First-principles data

Calculations on SnGeSe2 (#123) with PET-OMAD-S (machine-learned potential) yield a formation energy of -0.31 eV/atom.
Calculations on ZnAgCuBr4 (#1) (P1 configuration, 50% heteroatomic pairs) with DFT-LDA (remark: doubtful: it includes the strain energy of another functional's geometry) yield a formation energy of -0.70 eV/atom.
With PET-MAD-S 1.6 (machine-learned potential), we obtain for MoW3Se6Te2 (#25) (remark: doubtful: it includes the strain energy of another functional's geometry) a formation energy of -0.50 eV/atom.
Calculations on GaIn6As7 (#146) with DFT (PBEsol) yield a formation energy of -0.21 eV/atom.
Calculations on Sn3Si3C4Ge2 (#25) with DFT-LDA (remark: doubtful: it includes the strain energy of another functional's geometry) yield a formation energy of 0.31 eV/atom.
Calculations on TaNb2Mo4 (R3m) with DFT (PBEsol) yield a formation energy of 0.29 eV/atom.
Calculations on OsY6O12 (#148) with LAK (remark: doubtful: it includes the strain energy of another functional's geometry) yield a formation energy of -3.41 eV/atom.
With MACE-MPA-0 (machine-learned potential), we obtain for Mn2ScCaGe2 (#164) a formation energy of -0.40 eV/atom.
Calculations on Cs2In2Bi2S (I4/mmm) with HSE06 hybrid DFT (remark: doubtful: it includes the strain energy of another functional's geometry) yield a formation energy of -0.37 eV/atom.
Calculations on NbSb (#198) with PBEsol+SOC (remark: doubtful: it includes the strain energy of another functional's geometry) yield a formation energy of -0.27 eV/atom.
With PET-OMAD-S (machine-learned potential), we obtain for Ag2Pb3 (P63/mmc) a formation energy of 0.09 eV/atom.
With SevenNet-0 (machine-learned potential), we obtain for PbSnCdSe3 (Imm2) a formation energy of -0.50 eV/atom.
With DFT (PBEsol), we obtain for Mn3Pt12Cu (P4/mmm) a formation energy of -0.27 eV/atom.
Calculations on C12H8AgN5Se3 (#5) with HSE06+D3(BJ) (remark: doubtful: it includes the strain energy of another functional's geometry) yield a formation energy of 0.20 eV/atom.
With r2SCAN meta-GGA, we obtain for CaPO3 (#148) a formation energy of -2.22 eV/atom.
With r2SCAN meta-GGA, we obtain for SnSeS (P4/mbm) a formation energy of -0.20 eV/atom.